Calculations on the CmO₂ (111) surface (No. 225) (film thickness 9.3 Å) with hybrid DFT (HSE06) (remark: doubtful) yield a work function Φ of 6.10 eV. With DFT (r2SCAN), we obtain for a neutral Sn vacancy in HfSn2SiO8 (Immm) (24-atom cell) an average outward breathing displacement of the defect's nearest neighbours of 0.172 Å and a greatest distance moved by any host atom of 0.287 Å. With hybrid DFT (HSE06), we obtain for a molybdenum atom occupying a niobium lattice site in Nb₂Pd (No. 69) (1-in-18 replacement) a substitutional energy of 0.19 eV. With DFT-PBEsol, we obtain for the Sc₆SnZn₅ (010) surface (No. 65) (film thickness 14.2 Å) a surface energy of 1.52 J/m².